the Si5CGe4 (010) surface in Cm, no. 8 (5.6 Å thick) was studied in N12-SX (remark: doubtful: this k-mesh is coarse for a metal), where its work function φ equals 4.92 eV.
the Sn2Al3PtCa3 (10-10) surface in P-62m, no. 189 (12.5 Å thick) was studied in HISS+SOC, where its work function φ equals 3.36 eV.
Within DFT (PBEsol), the B2 CdAg (110) surface (9.4 Å thick) (remark: doubtful: the cells may differ in a second way, such as a distortion that only some of them made, so their differences needn't come from the stated change) is found to have a work function φ of 4.45 eV.
Within r2SCAN+SOC, the Pd4Pt5Rh (101) surface in P4/mmm, no. 123 (10.9 Å thick) is found to have a work function φ of 4.97 eV.